First-principles data

silver palladium tin antimonide (Ag6Pd2Sn3Sb) in Pmm2, no. 25 / HSE06 hybrid DFT / theoretical band gap 0.0 eV
ordered Cs0.5Rb0.5CdSb0.5As0.5 in Amm2, no. 38 / r2SCAN meta-GGA / energy relative to the Imm2 order -3.649 meV/atom
intermetallic MnNi7 in Fm-3m, no. 225, at 8 GPa / DFT-LDA / theoretical band gap 0.0 eV
SrLa2Te2F4 in I4/mmm / SevenNet-0+D3(BJ) (machine-learned potential) / bulk modulus 61 GPa
cobalt gold indium antimonide (CoAuInSb) in P-1, no. 2 / r2SCAN meta-GGA / formation energy 0.0 eV/atom
molybdenum vanadium selenide (Mo2VSe6) in C2/m, no. 12 / r²SCAN+rVV10 / density of states within about 0.2 eV of the Fermi level 0.366 states/eV per atom / spin polarisation near the Fermi level 36.70 % / largest spin moment on one atom 1.043 μB
magnesium tin oxide (Mg2SnO4) in C2/m, no. 12 / TPSS / onset of strong absorption (10 per μm) 3.987 eV / reflectance at 589 nm 10.82 % / refractive index at 589 nm 1.980 / extinction coefficient at 589 nm 0.000 / refractive index at 193 nm 2.049 / extinction coefficient at 193 nm 0.517
cubic K2SnCl6 in Fm-3m, no. 225 / AM05 / Poisson's ratio (Hill average) 0.272 / longitudinal speed of sound in a polycrystal 2.661 km/s / transverse speed of sound in a polycrystal 1.490 km/s / elastic Debye temperature 159.5 K
Y3O4At in P4/mmm / HSE06 hybrid DFT / theoretical band gap 3.0 eV
chromium tungsten nitride (CrWN2) in Cm, no. 8 / DFT (PBEsol) / lattice constant a 4.918 Å / lattice constant b 2.879 Å / lattice constant c 5.512 Å / density 11.74 g/cm³ / mean distance to the nearest neighbour 2.095 Å / β of the conventional cell 107.0 °
hafnium chromium nitride (HfCrN) in P4/nmm, no. 129, -1% uniaxial strain parallel to [001] / PBEsol+DMFT / largest lasting moment of a d shell in the paramagnet 0.361 μB / largest instantaneous moment of a d shell 2.014 μB / mass enhancement of the quasiparticles 1.393
Ga2Al4AsBi5 in P3m1, +2% biaxial strain in the (11-20) plane, other dimensions held / DFT (PBEsol) / energy relative to the unstrained cell 7.488 meV/atom / mean in-plane stress, positive in tension 1.983 GPa
Pt2TiTeSe5 in Cm / MACE-MPA-0 (machine-learned potential) (remark: doubtful: it relaxed to a cell whose proportions differ from the given one's by over 8%; without LO-TO splitting) / highest zone-center phonon frequency 254 cm-1
ordered CuGa0.5Al0.5OSe in C2, no. 5 / r2SCAN meta-GGA / density 5.349 g/cm³ / mean distance to the nearest neighbour 2.068 Å / lattice constant a 7.385 Å / lattice constant b 9.402 Å / lattice constant c 4.940 Å / β of the conventional cell 131.5 °
Ge5Se7 in C2/m, no. 12 / HLE17 / density of states within about 0.4 eV of the Fermi level 0.318 states/eV per atom
spinel CdGa2O4 in Fd-3m, no. 227, at 4 GPa / DFT-LDA / mean electron effective mass 0.20 m_e
intermetallic RhCo2Pt2Al5 in P4/mmm, no. 123 / DFT (PBEsol) / net magnetic moment 0.1 μB/atom
ordered YAs0.125P0.375Sb0.5 in I4/mmm, no. 139 / DFT-LDA / density of states within about 0.4 eV of the Fermi level 0.139 states/eV per atom
Sr3MnFeO7 in Cmcm / PBEsol+DMFT (remark: not the ground state) / largest lasting moment of a d shell in the paramagnet 3.681 μB / largest instantaneous moment of a d shell 3.835 μB
ordered Zr5Cu2In0.5Ga0.5 in Cmmm, no. 65 / r2SCAN meta-GGA / lattice constant a 6.125 Å / lattice constant b 16.46 Å / lattice constant c 6.122 Å / density 7.268 g/cm³ / mean distance to the nearest neighbour 2.879 Å / shortest distance from Ga to its first shell of neighbours 3.061 Å
bismuth fluoride (BiF3) in P63/mmc, no. 194, at 10 GPa / DFT (PBEsol) / median energy of the optical transitions 7.929 eV
AlPTe2Se2 in P1, no. 1 / DFT (PBEsol) / bulk modulus 21 GPa
ordered CdSe0.5Te0.5 in P3m1, no. 156, +4.5% shear deformation between [0001] and [11-20] / Stillinger-Weber (force field) / energy relative to the unstrained cell 4.368 meV/atom / shear stress 1.015 GPa
gold copper sulfide (Au3CuS2) in I41/amd, no. 141 / r2SCAN meta-GGA / theoretical band gap 0.5 eV
BaAu2SiS3Se in P1 / SG4 / theoretical band gap 0.8 eV
HfZrTi2Ni2Ru2 in P-4m2 / r2SCAN meta-GGA / formation energy -0.5 eV/atom
S in C2/c, no. 15, at 8 GPa / r²SCAN+D3(BJ) (remark: doubtful) / hole mass (harmonic mean over directions) 1.158 m_e
Pd12AuSn3 in P4/mmm, +1% uniaxial strain along [001] / r2SCAN meta-GGA / lattice constant a 3.990 Å / lattice constant c 16.08 Å / density 11.87 g/cm³ / mean distance to the nearest neighbour 2.807 Å / shortest distance from Pd to its first shell of neighbours 2.788 Å / longest distance from Pd to its first shell of neighbours 2.865 Å
C10H6Br2AgAt4N2 in P-1, no. 2, at 1 GPa / r²SCAN+D3(BJ)-ATM+SOC (remark: doubtful: the average over energy may be far from the value at the Fermi level itself, and can even change the other way) / density of states within about 0.4 eV of the Fermi level 0.198 states/eV per atom
VRhAu in I4mm / r2SCAN meta-GGA / volume 15 Å³/atom
tungsten platinum nickel silicide (WPtNi4Si6) in P4mm, no. 99 / optB86b-vdW / density of states within about 0.4 eV of the Fermi level 0.330 states/eV per atom
LuAgSSe in C2/m, no. 12 / DFT (PBEsol) / density 7.134 g/cm³ / mean distance to the nearest neighbour 2.574 Å / lattice constant a 14.98 Å / lattice constant b 3.961 Å / lattice constant c 6.841 Å / β of the conventional cell 115.4 °